Simulation summary

[r²SCAN+rVV10, averaged at 300 K] orthorhombic Ag₃TeI (Pmm2): mean hole mass = 0.59 mₑ
[r²SCAN+rVV10, averaged at 300 K] YGaS3 (R3m): mean hole mass = 1.24 mₑ
[r²SCAN, averaged at 300 K] delafossite LuAgO₂: mean hole mass = 1.00 mₑ
[r²SCAN, averaged at 300 K] monoclinic Ca₂CdWO₆ (P2₁/c): mean hole mass = 4.88 mₑ
[r²SCAN, averaged at 300 K] Lu3GaO6 (Cmc21): mean hole mass = 2.57 mₑ
[r²SCAN+D4, averaged at 300 K] CdCl2-type cadmium(II) bromide: mean hole mass = 1.50 mₑ
[r²SCAN+rVV10, averaged at 300 K] cubic Ba₃SbI₃ (Pm3̄m): mean hole mass = 0.42 mₑ
[r²SCAN, averaged at 300 K] monoclinic Cs₂AgGeCl₅ (C2/m): mean hole mass = 0.41 mₑ
[r²SCAN+rVV10, averaged at 300 K] monoclinic Ca₂InS₂Br₃ (C2/m): mean hole mass = 1.26 mₑ
[r²SCAN, averaged at 300 K] monoclinic NbW₂HSe₆ (Cm): mean hole mass = 0.81 mₑ
[r²SCAN, averaged at 300 K] Ga3Al2P3S3 (Pmm2): mean hole mass = 1.31 mₑ
[r²SCAN, averaged at 300 K] rhombohedral Li₈HfO₆ (R3̄): mean hole mass = 2.65 mₑ
[r²SCAN, averaged at 300 K] rhombohedral InNbO₃ (R3̄): mean hole mass = 0.57 mₑ
[r²SCAN, averaged at 300 K] Ca2SnO4 (Pbam): mean hole mass = 3.02 mₑ
[r²SCAN, averaged at 300 K] CsMo2SbO8 (Pcc2): mean hole mass = 1.39 mₑ
[a calculation of effective masses (r²SCAN on HSE06's structure, without spin-orbit coupling)] orthorhombic Ca₃PbS₄ (Cmmm): mean hole mass = 0.84 mₑ, density-of-states mass of the electrons = 0.671 mₑ, electron mass in the lightest direction = 0.378 mₑ, electron mass in the heaviest direction = 1.384 mₑ, electrons' distance to the next band at their edge = 0.67 eV, density-of-states mass of the holes = 1.839 mₑ
[r²SCAN, averaged at 300 K] orthorhombic NaGe₂N₃ (Cmc2₁): mean hole mass = 2.27 mₑ
[r²SCAN+rVV10, averaged at 300 K] orthorhombic Cs₂Hg₃Se₄ (Ibam): mean hole mass = 2.77 mₑ
[r²SCAN, averaged at 300 K] rhombohedral Lu₃InGe₄O₁₄ (R3̄m): mean hole mass = 2.20 mₑ
[r²SCAN+rVV10, averaged at 300 K] orthorhombic indium telluride chloride (InTeCl) (Pnnm): mean hole mass = 1.03 mₑ
[r²SCAN+rVV10, averaged at 300 K] tetragonal indium monosulfide (InS) (I4/mmm): mean hole mass = 0.28 mₑ
[r²SCAN+rVV10, averaged at 300 K] cubic Rb₂SeCl₆ (Fm3̄m): mean hole mass = 2.27 mₑ
[r²SCAN, averaged at 300 K] FeSnSe2 (Pmmn): mean hole mass = 0.18 mₑ
[r²SCAN+rVV10, averaged at 300 K] tetragonal Cs₂PdI₆ (I4/mmm): mean hole mass = 1.18 mₑ